First-principles data

| formula | symmetry | case | functional | remark | result |
|---|---|---|---|---|---|
| WO<sub>3</sub> in non-crystalline form | - | reaction W-O + H2O → W-OH + H-O of one molecule with one W-O bond, pre-reaction complex at one 1.76 Å bond chosen for a low-energy transition state, attacked W bonded to 5 O, leaving O bonded to 2 W, W–O–W angle 126° | r2SCAN+rVV10 | a learned potential made the glass; other bonds change too; its cells are open ones, with large voids | Bader charge of the attacked W 3.03 e; Bader charge of the leaving O -1.25 e; Bader charge of the molecule's O -1.24 e; Bader charge of the transferred H 0.65 e |
| HfO<sub>2</sub>(-111) (monoclinic), bare then modified, O ⟶ 2 Br at 5.3 nm⁻² | - | recoil ejection of HfBr2 from the surface, E<sub>recoil</sub> = 12.2 eV applied to HfBr<sub>2</sub> as a whole along the outward surface normal, 3 Hf-Br and 1 Hf-O surface bonds, Hf 2.07 Å below the topmost atom, 1.31 nm² cell, 0 K, single trajectory, desorbing fragment = kicked atoms and any ligands dragged along, minus those lost | r2SCAN molecular dynamics | may be off, as the trajectory didn't conserve energy well | force pulling the departing fragment back (at 20.04 fs) 5.36 eV/Å; force pulling the departing fragment back (at 44.04 fs) 6.87 eV/Å; force pulling the departing fragment back (at 71.81 fs) -0.77 eV/Å; force pulling the departing fragment back (at 101.64 fs) 3.59 eV/Å; force pulling the departing fragment back (at 139.95 fs) 0.49 eV/Å; force pulling the departing fragment back (at 179.47 fs) -0.17 eV/Å |
| H atom in an interstitial position near the boundary between orthorhombic Hf<sub>0.5</sub>Zr<sub>0.5</sub>O<sub>2</sub>(100) and amorphous Al<sub>2</sub>O<sub>3</sub> | - | 2.1 Å deep in the amorphous Al<sub>2</sub>O<sub>3</sub> measured from interface #2, number of bonds: 1 to O for charge +1 e, 1 to Al for charge -1 e | HSE06 | one site in one model | net spin moment (charge state +1) 0.00 μB; length of the H atom's shortest bond, to O (charge state +1) 1.011 Å; intrinsic atomic orbital (IAO) charge of the H atom (charge state +1) 0.38 e |
| oxygen interstitial (O_i) in a-In-Ga-Zn-O with In:Ga:Zn = 1:1:4 | - | where, in charge state 0, a peroxide bond joins an O lying 2.00 Å from Zn and 2.20 Å from In to an O lying 1.97 and 1.99 Å from two Zn atoms | r2SCAN | a learned potential made the glass; not checked against measurements, and a related check on crystals missed; the RPA puts such levels lower in energy; one site in one model; includes a lasting rearrangement of the glass | transition level below conduction band (0/-2) 0.80 eV |
| wurtzite CdSe (P63mc) with In on 6.25% of the Cd sites (1.1×10²¹ cm⁻³) | - | periodic array of neutral dopants, at the undoped r2SCAN+rVV10 lattice, no spin-orbit coupling | r2SCAN | not checked against measurements | Fermi level above the conduction band edge (undoped host with as many electrons in jellium) 1.508 eV |
| unsaturated bond on a Ge atom bonded to three other Ge atoms, close to the interface of HfO<sub>2</sub> on Ge(001) | - | 0.7 Å into the Ge from interface 2, the lower (001) face of Ge against HfO2, total charge 0, reaction: Ge-H → bare Ge + H on a nearby anion | HISS | one path at one site in one model; not checked against measurements | forward barrier 0.97 eV; reverse barrier 1.71 eV; reaction energy (final less initial state) -0.73 eV |
| gas-phase ligand transfer Ir(hfacac)(CO)<sub>2</sub> + Al(CH<sub>3</sub>)<sub>3</sub> -> Ir(CH<sub>3</sub>)(CO)<sub>2</sub> + Al(hfacac)(CH<sub>3</sub>)<sub>2</sub> | - | hfac: hexafluoroacetylacetonate | ωB97M-V//ωB97X-D3(BJ) | not checked against measurements | activation enthalpy at 298 K (from separated reactants, singlet path) 2.1 kJ/mol |
| adsorbed H<sub>2</sub> on clean GaN(10-10) | - | molecular adsorption, coverage 1.01 nm⁻² | HSE06-D3//r2SCAN+rVV10 | not checked against measurements; at best metastable, as a reacted form is lower in r2SCAN+rVV10 | adsorption energy (negative if bound) -0.19 eV |
| TiB2 | P6/mmm | F migration by the interstitial mechanism | r2SCAN+rVV10 on rescaled r2SCAN geometries | not checked against measurements | migration barrier for diffusion in three dimensions (without zero-point energy) 2.41 eV; migration barrier for diffusion in three dimensions (with zero-point energy from r2SCAN) 2.38 eV |
| Pd-site Zn in amorphous Pd<sub>80</sub>Si<sub>20</sub> | - | averaged over sites | r2SCAN | not checked against measurements; a learned potential made the glass | substitution energy (against bulk Zn and bulk Pd) -0.15 eV |
| amorphous In-Ga mixed oxide with a molar In-to-Ga ratio of 1:1 | - | Ga atom (bonded to 4 O; 3.67 Å from the defect) at an O vacancy holding one H (charge -1; as H on metal; the missing O was bonded to 2 In and 1 Ga; nearest metals Ga at 1.9 Å, In at 2.3 Å, In at 2.5 Å, In at 3.6 Å and Ga at 3.7 Å) | HSE06 on r2SCAN geometries | such values missed their lab check; a learned potential made the glass; it may ionize in a larger cell; metals trap two of the electrons, and in HSE06 such forms are almost never as stable as charge +1 | quadrupole coupling C_Q of ⁷¹Ga 18.7 MHz |
| Ru | P6<sub>3</sub>/mmc, No. 194 | (0001) cleavage with Al replacing Ru atoms at the fracture plane, aluminum sheet concentration 5.26/nm², equivalent to 1 in every 3 primitive planar cells, neutral supercell, split at an interlayer distance of 2.13 Å | r2SCAN+rVV10 on r2SCAN geometries | not checked against measurements | change in the rigid work of separation per Al atom (from the pure crystal's) -1.21 eV; peak traction (in rigid separation, estimated at r2SCAN's peak opening) 37.5 GPa; relative change in the peak traction (from the pure crystal's, estimated at r2SCAN's peak opening) -10.7 % |
| HfF<sub>4</sub>⁺ + PH<sub>3</sub> + 2e⁻ channel in electron ionization of gas-phase HfF<sub>4</sub>(PH<sub>3</sub>) | - | - | CCSD(T)//ωB97X-D3(BJ) | not checked against measurements | thermochemical threshold energy at 0 K 14.74 eV |
| Σ3 (111)[1-10] symmetric tilt CSL boundary in CsCl-type RhAl with Rh substituted by Sn | - | one segregated atom for every 0.61 nm² of boundary | PBEsol | not checked against measurements; the fracture surfaces are metastable | Rice-Wang change in the work of separation per solute atom (negative if embrittling) (solute at its most stable site on either fracture surface) -2.66 eV |
| Ni(CH2CHCH2)Cp adsorbed on Ni/Si-terminated NiSi(111) precovered with 3.5 CH3 per nm² | - | 1.16 nm² of surface per periodic cell | rev-vdW-DF2 | - | shortest bond from adsorbate Ni to surface Si 2.35 Å; shortest bond from adsorbate C to surface Si 1.91 Å; longest Ni-C bond length within the adsorbate 2.21 Å; longest C-C bond length within the adsorbate 1.50 Å |
| tungsten interstitial in amorphous HfAl<sub>2</sub>O<sub>5</sub> | - | net charge 0, mean of per-cell minimum-energy sites | r2SCAN | this method missed its lab check; a learned potential made the glass | distance from W to its nearest atom 2.00 Å |
| V-doped β-Ga<sub>2</sub>O<sub>3</sub> (C2/m, 8.33% of Ga sites substituted, 3.2×10²¹ cm⁻³) | - | ordered neutral dopants, site CN = 6 (O neighbors), undoped-host lattice (r2SCAN), w/o SOC | r2SCAN | not checked against measurements | dopant scattering potential for electrons (rms matrix element times cell volume, between states 0.87 Å⁻¹ apart and 1.74 eV from the band edge) 26 eV Å³ |
| shorted FeCAP made of (001)-oriented Pca21 Hf<sub>0.5</sub>Zr<sub>0.5</sub>O<sub>2</sub> and (111)-oriented, titanium-terminated TiN electrodes | - | 8 cation planes thick, ordered alloy, rock-salt TiN strained to fit the film, abrupt single-domain model, polarization counted from cubic fluorite, with Mo in place of the metal of the electrode's first plane at its top interface, polarized away from the top interface, at the interface that the polarization points toward | r2SCAN+rVV10 | not checked against measurements; the film became distorted at an interface; the film reconstructed here | areal density of contacts from the film's O to the electrode's Ti 22.7 per nm²; shortest length of contacts from the film's O to the electrode's Ti 2.08 Å; mean length of contacts from the film's O to the electrode's Ti 2.18 Å; areal density of contacts from the film's Hf to the electrode's Ti 12.6 per nm²; shortest length of contacts from the film's Hf to the electrode's Ti 2.86 Å; mean length of contacts from the film's Hf to the electrode's Ti 3.28 Å |
| Si substituting for Mo at the coincidence interface of tetragonal MoSi2(110) with Ta-terminated WC-type TaN(0001) | - | substituting on the most compressed Mo site, one antisite atom per 0.71 nm², matched at 4:9 surface cells, rotated by 0.1°, TaN strained by 2.8% and 2.5% | r2SCAN | not checked against measurements; an idealized interface, with no sites tried inside the TaN | segregation energy from a substitutional site in bulk MoSi2 (negative if bound) -0.11 eV |
| indium gallium zinc oxide InGaZnO<sub>4</sub> | P2/m, No. 10 | Li<sub>Zn</sub>–F<sub>i</sub>, Ga and Zn ordered in rows, charge -1, spin 1/2, about C1 symmetry, nucleus: Ga with 4 O at 1.82 to 1.87 Å, 1.82 Å from the atom with the most spin | DD-PBE0 on HSE06 geometries | the isotropic part lacks core polarization | isotropic ⁶⁹Ga hyperfine coupling a -88.0 MHz; axial ⁶⁹Ga hyperfine coupling b (A∥ = a + 2b) 1.64 MHz |
| the reaction Al(CH3CH(CH2)CH3)Cl2* → AlCl2* + CH3CH(CH2)CH3* on Al-terminated NiAl(100) | - | - | optB88-vdW//rev-vdW-DF2 | this method puts whole depositions too far uphill | reaction energy (each species adsorbed separately) 0.12 eV |
| saddle point for the gas-phase SiBr<sub>4</sub> + Si<sub>2</sub>Cl<sub>6</sub> → SiBr<sub>3</sub>SiCl<sub>3</sub> + SiBrCl<sub>3</sub> silylation reaction | - | reaction path with spin multiplicity 1 | ωB97X-D3(BJ) | - | Si-Br distance (forming bond) 2.33 Å; Si-Br Mayer bond order (forming bond) 0.82 |
| non-crystalline In–Ga–Zn oxide with [In]:[Ga]:[Zn] = 2:1:3 | - | In atom (neighbours O at 2.07, 2.14, 2.19 and 2.24 Å; H at 1.89 Å; nearest metal Zn at 2.99 Å; 1.89 Å from the defect) at an O vacancy holding two H (charge +2; as one H on metal and a hydroxyl; the missing O was bonded to 4 In; nearest metals In at 2.2 Å, In at 2.2 Å, In at 2.5 Å, Zn at 3.0 Å and In at 3.1 Å) | HSE06 on r2SCAN geometries | such values missed their lab check, which had only other elements; a learned potential made the glass; includes a lasting rearrangement of the glass | quadrupole coupling C_Q of ¹¹⁵In 284 MHz; field-gradient asymmetry η 0.56 |
| Li/Ta co-doped rocksalt AlN with 16.7% Li and 16.7% Ta on the cation sites | - | fully relaxed, single Al<sub>32</sub>Li<sub>8</sub>Ta<sub>8</sub>N<sub>48</sub> SQS | r2SCAN+rVV10 | - | effective coordination number of N 5.7; mean bond length of N 2.054 Å |